## initially bare Rh(100), after adsorbing 7.0 H per nm², reaction 1/2 H2(g) → H(surface), 1.15 nm² cell
RPBE//r²SCAN+rVV10 results
remark: r2SCAN+rVV10 missed its lab check
average reaction energy from zero to this coverage: -0.36 eV
average ΔE of reaction over the coverage range from 3.5 per nm² to the present coverage: -0.35 eV